DFT results

dissociation of adsorbed CH3CH2OH into CH2CH2OH* and H* on Ru(0001) bearing 1.3 hexafluoroacetylacetonate per nm², 1.59 nm² cell, hfac: hexafluoroacetylacetonate | rev-vdW-DF2 (remark: this method missed its lab check on clean surfaces' barriers; the clean surface's cell may differ in width) | energy of the transition state less that on the clean surface, both relative to the gas: -0.33 eV
step H2O2* + O* → OOH* + OH* on Mo(110) with a preadsorbed O coverage of 10.7 nm⁻², cell cross-section 1.12 nm^2 | rev-vdW-DF2 (remark: this method missed its lab check on clean surfaces' barriers; the layer has a lower arrangement that the search missed; the layer rearranges into a higher form than its reference, and a lower one may exist; only an estimate, as no saddle converged; the clean surface's value is doubtful) | energy of the transition state less that on the clean surface, both relative to the gas: 0.63 eV
reaction Ni(tmeda)Cl2* → Ni(CH3N(CH2)CH2CH2N(CH3)CH3)Cl2* + H* on Ni/Si-terminated NiSi(111) precovered with 2.6 H per nm², 1.54 nm² cell, tmeda: tetramethylethylenediamine | r2SCAN+rVV10//rev-vdW-DF2 (remark: the same calculation in rev-vdW-DF2 missed its lab check on clean surfaces' barriers; only an estimate, as no saddle converged; may be bound too weakly, as this method favours another spin; it binds differently on the clean surface) | energy of the transition state less that on the clean surface, both relative to the gas: 1.33 eV
Si2H6(ads) → SiH3SiH2(ads) + H(ads) on TaSi2(10-12) (Si termination, I precoverage 6.5 nm⁻²), cell cross-section 1.53 nm^2 | rev-vdW-DF2 (remark: this method missed its lab check on clean surfaces' barriers; the surface itself rearranges; the layer rearranges into a higher form than its reference, and a lower one may exist; the search may have missed a lower arrangement of the layer; it binds differently on the clean surface; the clean surface's value is doubtful) | energy of the transition state less that on the clean surface, both relative to the gas: 2.09 eV
the reaction SiHCl3* → SiCl3* + H* on Si-terminated Mo3Si(110) precovered with 11.8 N per nm², 1.35 nm² cell | optB88-vdW//rev-vdW-DF2 (remark: the same calculation in rev-vdW-DF2 missed its lab check on clean surfaces' barriers; the layer has a lower arrangement that the search missed; the surface itself rearranges; counts from the reactant's rearranged layer; may include a further rebuilding of the surface; it binds differently on the clean surface; the clean surface's value is doubtful) | energy of the transition state less that on the clean surface, both relative to the gas: 0.51 eV
bond cleavage in Si3H8* giving SiH3SiH2SiH2* + H* on Si-terminated C54-TiSi2(111) after preadsorption of 5.9 I atoms nm⁻², cell cross-section 1.36 nm^2 | RPBE//rev-vdW-DF2 (remark: the layer has a lower arrangement that the search missed; the layer rearranges into a higher form than its reference, and a lower one may exist; it binds differently on the clean surface) | energy of the transition state less that on the clean surface, both relative to the gas: 1.01 eV
reaction SiH3N(CH3)2* → N(CH3)2* + SiH3* on Si-terminated IrSi(011) (axes b < a < c) precovered with 3.8 N(CH3)2 per nm², cell cross-section 1.57 nm^2 | r2SCAN+rVV10//rev-vdW-DF2 (remark: the same calculation in rev-vdW-DF2 missed its lab check on clean surfaces' barriers; the layer rearranges into a higher form than its reference, and a lower one may exist; only an estimate, as no saddle converged; the clean surface's value is doubtful) | energy of the transition state less that on the clean surface, both relative to the gas: 0.85 eV
HCl(a) → Cl(a) + H(a) step on a tetragonal WSi2(112) slab with Si termination and a pre-existing N adlayer of 7.2 atoms per nm², cell cross-section 1.24 nm^2 | optB88-vdW//rev-vdW-DF2 (remark: the same calculation in rev-vdW-DF2 missed its lab check on clean surfaces' barriers; the saddle has no imaginary mode on a rigid slab; the surface itself rearranges) | energy of the transition state less that on the clean surface, both relative to the gas: -0.19 eV